Q: What does r2SCAN meta-GGA give for the MgHfBi(100) surface (space group P4/nmm) (4.3 Å film)?
A: The work function φ is 3.8 eV.